DFT results

[LDA] trigonal molybdenum mononitride (P31c, No. 159), neutral Mo vacancy defect (v_Mo) (site 2 of 2), 48-atom cell: electronic DOS in a window of about ±0.4 eV centered on the Fermi energy = 0.427 states/eV per atom
[PBEsol] monoclinic YInHf2O7 (yttrium indium hafnium oxide) (C2, No. 5): formation energy per atom = -3.1 eV per atom